gaseous AlH2(NEt2), name: (diethylamido)dihydridoaluminium by B2GP-PLYP-D3(BJ)//ωB97X-D3(BJ) (remark: not checked against measurements) => adiabatic ionization energy 7.90 eV
gaseous Sn(SiMe3)Cl3, name: trichloro(trimethylsilyl)tin by ωB97X-D3(BJ) => zero-point energy 3.159 eV
Al3Ni2 (P-3m1, trigonal), random distribution of Ni on the Al sublattice, 6.0 per 100 lattice sites, or 10% of the Al sites by DFT-PBEsol => typical distance from Ni to the nearest Ni 2.52 Å, typical distance from Ni to the nearest Al 2.39 Å, typical distance from Al to the nearest Al 2.72 Å
CH2* → CH* + H* on the Al-terminated Al3Ta(110) surface by rev-vdW-DF2 (remark: this method missed its lab check) => activation barrier from the adsorbed reactant 0.91 eV
cyclo[CCH(O)CH2CH2CHCHCH2CH2]_ads → cyclo[CCH(O)CH2CH2CCHCH2CH2]_ads + H_ads at the iridium (111) surface by RPBE//rev-vdW-DF2 => activation barrier from the adsorbed reactant 0.06 eV
GaN, As_N-V_Ga complex, charge -2, spin 1/2, about Cs symmetry, nucleus: Ga with 4 N at 1.87 to 2.00 Å, 3.93 Å from the atom with the most spin, mean of 2 alike by r²SCAN on HSE06 geometries => quadrupole coupling eQVzz/h of ⁶⁹Ga -25.0 MHz, net spin on the atom (in its Voronoi cell) 0.002 electrons
lone antimony atom on a free-standing one-layer 1H-MoS2 membrane with one vacant S column (two S atoms missing), where it lands, in a periodic sheet of 79 atoms by HSE06+rVV10 on r²SCAN+rVV10 geometries => highest filled level relative to the vacuum (on the atom's side) -6.15 eV, lowest empty level relative to the vacuum (on the atom's side) -5.43 eV
gas-phase dissociative electron attachment e⁻ + FeCpCl → FeCp + Cl⁻ by r²SCAN-D4//ωB97X-D3(BJ) (remark: not checked against measurements; a ground state's spin is unsure) => thermochemical threshold energy at 0 K 1.22 eV
methanol on the bare GaAs(110) surface, coverage 0.74 per nm², intact by HSE06-D3//r²SCAN+rVV10 (remark: the same calculation in r2SCAN+rVV10 missed its lab check) => adsorption energy (negative if bound) -0.99 eV
amorphous oxide of In and Zn in the atomic ratio 2:1, O atom (bonded to 2 In and 3 Zn; 3.24 Å from the defect) at interstitial H (charge +1; as a hydroxyl; nearest metals Zn at 2.4 Å, Zn at 2.5 Å, In at 2.6 Å, In at 2.7 Å and In at 2.9 Å) by DFT-r2SCAN (remark: not checked against measurements; a learned potential made the glass; without the cell's charged background, about 0.2 eV higher per unit of positive charge; with the core hole its sign may differ) => initial-state O 1s binding-energy shift (relative to its element's mean in the defect-free film) 0.47 eV, initial-state O 1s binding-energy shift (relative to the same atom without the defect) 0.13 eV
bixbyite In2O3 (Ia-3, cubic), F_i-F_i complex, charge -1, spin 1/2, about C1 symmetry, nucleus: In with 6 O at 2.07 to 2.21 Å, 2.13 Å from the atom with the most spin by DFT-HSE06 => quadrupole coupling eQVzz/h of ¹¹⁵In 179 MHz, field-gradient asymmetry η 0.58, net spin on the atom (in its Voronoi cell) -0.005 electrons, net s spin on the atom (in its PAW sphere) -0.004 electrons, net p spin on the atom (in its PAW sphere) -0.006 electrons
monoclinic HfO2 (P21/c, monoclinic), O_i defect, net spin 1 μB at charge +1 and 0 μB at charge 0 by DFT-r2SCAN (remark: one vibration describes it poorly; from an extrapolated curve; such values missed their lab check) => Huang Rhys factor (charge +1, from the geometry of charge 0) 36
cleavage of the SiClI2–I bond in gas-phase SiClI3 by CCSD(T)//ωB97X-D3(BJ) (remark: not checked against measurements) => bond dissociation energy at 0 K 2.84 eV
aqueous [Ag(NH3)(H2O)3]⁺, roughly tetrahedral, singlet by ωB97M-V/SMD//B3LYP-D4 with no outer waters => intrinsic atomic orbital charge on Ag 0.72 e, intrinsic atomic orbital charge on the ammonia ligand 0.15 e, mean intrinsic atomic orbital charge per water ligand 0.04 e, intrinsic atomic orbital charge on the most positive H 0.423 e
monoclinic ZrO2, N_O-H_i complex, charge -1, spin 1/2, on the O site with 3 Zr at a mean 2.09 Å, about C1 symmetry, nucleus: O with 4 Zr at 2.14 to 2.28 Å, 2.21 Å from the atom with the most spin by DFT-HSE06 (remark: this charge is never the stable one) => principal ¹⁷O hyperfine value (smallest in size) 5.88 MHz, principal ¹⁷O hyperfine value (middle in size) 8.31 MHz, principal ¹⁷O hyperfine value (largest in size) -9.20 MHz, core-polarization part of the isotropic ¹⁷O hyperfine coupling 2.27 MHz
Nb (Im-3m, cubic), exchange of a solute Rh atom with a neighboring Nb vacancy, 2.86 Å jump with fractional vector 0.5, 0.5, 0.5 by LAK + a wind-force scattering model (remark: the same calculation in r2SCAN missed its lab check; its sign is often wrong in transition metals) => electron-wind coefficient K, the wind's effective charge times the resistivity (negative if pushed along the electron flow) (current along the jump) 94 μΩ cm